Simulation summary

Formula	Space group	System	Functional	Work function φ [eV]
orthorhombic Ca₂NiCuSn₄(110) surface	Amm2	7.8 Å thick	HSE06	3.88